{"compound": "4H-SiC", "space_group": "#186", "system": "point defect Ru_i, 4H polytype, charge -1, spin 1/2, about C1 symmetry, nucleus: Ru with 4 C at 2.00 to 2.17 Å and 6 Si at 2.16 to 2.48 Å, part of the defect and with the most spin", "method": "HSE06 hybrid DFT", "remark": "transition-metal guests' couplings missed their lab check; the orbital term is left out, and may be large", "isotropic ¹⁰¹Ru hyperfine coupling a [MHz]": 39.2, "axial ¹⁰¹Ru hyperfine coupling b (A∥ = a + 2b) [MHz]": -16.9}